compound	symmetry	case	functional	remark	result
Ca4P2Te(100) surface	I-42d	half a layer of Te termination above 2 Ca, from the bulk band edges	r2SCAN+rVV10	-	ionization energy 4.27 eV
C2H10AlB5N2O10(010) surface	Pc	H (out of OH) termination above O (out of OH) and H	r2SCAN+rVV10	-	filled surface states above valence top 2.52 eV; tensile surface stress averaged over directions -0.4 N/m
AgTaO(SeO3)2	Cmcm	-	DFT-HSE06	-	calculated layer band gap 3.86 eV
delafossite AgInO2	-	promethium at the silver position	DFT-HSE06	further charges may be stable; 4f levels left out	transition level above valence band (+2/+1) 1.37 eV; transition level below conduction band (+2/+1) 0.25 eV; transition level above valence band (+1/0) 1.56 eV; transition level below conduction band (+1/0) 0.06 eV
Ce3AlVS7(10-10) surface	P63	S termination above S and Ce, from the bulk band edges	DFT-r2SCAN	-	electron affinity 3.77 eV
BaY2Zn3	P4/mmm	neutral vacant zinc site, Wyckoff position 2h (0.5, 0.5, 0.21), in the Zn-rich limit	DFT-r2SCAN	-	unrelaxed formation energy 0.97 eV
cubic InAs	F-43m	sulfur at the arsenic position	DFT-HSE06	further charges may be stable	transition level above valence band (+1/0) 0.43 eV; transition level below conduction band (+1/0) 0.00 eV
SrZn2O3	Immm	Co on Zn's site	DFT-HSE06	-	transition level above valence band (+1/0) 1.11 eV; transition level below conduction band (+1/0) 1.88 eV
BaSrMgSi2O7	P21	interstitial hydrogen	DFT-HSE06	-	transition level above valence band (+1/-1) 4.30 eV; transition level below conduction band (+1/-1) 2.00 eV
Na2RuO3	C2/c	(010) surface, ending in half a plane of Na2Ru2 over 2 O, from the bulk band edges	DFT-r2SCAN	-	ionization energy 3.47 eV
alpha-Ga4GeO8	C2/m	vacant oxygen site, most favourable growth environment for this defect, position 4i, (x, y, z) = (0.35, 0, 0.54)	r2SCAN with HSE06 band edges	-	formation energy with Fermi level in mid gap 0.36 eV
BaLu2O4	Pnma	-	DFT-r2SCAN	-	energy of formation -3.58 eV/atom
ordered CuAlSe1.5S0.5	C2	small hole polaron	DFT-r2SCAN	no self-trapped carrier was found	trapping energy 0.00 eV
ordered Hg0.25Cd0.75Cl2	R-3m	oxygen at the chlorine position, Wyckoff site 18h, x = 0.16, y = 0.84, z = 0.58, in equilibrium with the competing phases the compound would decompose into	r2SCAN+rVV10 with HSE06 band edges	-	formation energy with Fermi level in mid gap 1.90 eV
Li2Mn(SO4)2	P21/c	(011) surface, ending in O over Li, O, S and O, from the bulk band edges	DFT-HSE06	-	ionization energy 7.99 eV
α-Na2MgPb(10-11) surface	-	Na termination above NaMg	DFT-r2SCAN	-	surface energy 0.52 J/m2